[PET-MAD-S 1.6 (machine-learned potential)] SrMgAl4 [P6/mmm], -1% uniaxial strain along [11-20] (remark: without LO-TO splitting): highest-frequency Γ mode without LO–TO splitting = 325 1/cm
[rVV10] SnClBr3 [Cc] (remark: without LO-TO splitting): highest-frequency Γ mode without LO–TO splitting = 314 1/cm